Computed values

rev-vdW-DF2 gives an ordered monolayer of the amine C8H19N (R-NH2 → RNH2*, R = octyl) on bare RuAl(110) (remark: this kind of calculation missed its lab check; r2SCAN+rVV10's magnetism here may be an artefact) an energetically most favorable coverage on a per-molecule basis (out of 3.19, 3.99 and 5.32) of 3.19 molecules/nm².
harmonic transition-state theory on optB88-vdW//rev-vdW-DF2 gives SiCl3N(CH3)2* → N(CH3)2* + SiCl3* on the Ni/Si-terminated NiSi(010) surface (b < a < c) (remark: the same calculation in rev-vdW-DF2 missed its lab check on barriers; a lower path, on which other bonds change too, may exist; only an estimate, as no saddle converged) a lg(k_fwd/s⁻¹) at 200 °C of 7.4, a lg(k_fwd/s⁻¹) at 300 °C of 8.0, a lg(k_fwd/s⁻¹) at 400 °C of 8.5, a log10 of the reverse rate constant in s⁻¹ at 300 °C, per site at unit coverages of 0.5 and a log10 of the reactive sticking probability at 300 °C of -2.7.
r²SCAN+rVV10 gives an adatom of S on free-standing monolayer InSe (remark: the same atoms are lower as another defect; such values missed their lab check) a (0/+) level relative to the valence band maximum of -0.20 eV, a donor ionization energy (0/+) of 2.27 eV, an ε(+1/0) − E_vac of -6.46 eV, an acceptor ionization energy (-/0) of 2.43 eV, a (-/0) level's depth below the conduction band minimum of -0.35 eV and an ε(0/-1) − E_vac of -3.84 eV.
PBE0-D3(BJ)/SMD//B3LYP-D4 predicts that the aqueous oxidation of the Si-Si bond of Si(SiH3)3-SiH3 (a silicon cluster model) by peracetic acid with HF (3 additional explicit water molecules, 1 M preassociated etchant, stepwise oxidation) (remark: this method missed its lab check) has a largest free energy barrier at 25 °C measured from the reactants or any preceding minimum of 104.7 kJ mol⁻¹ and a common logarithm of the transition-state theory (TST) rate per bond per second with 1 molar pre-associated etchant at 25 °C of -5.5.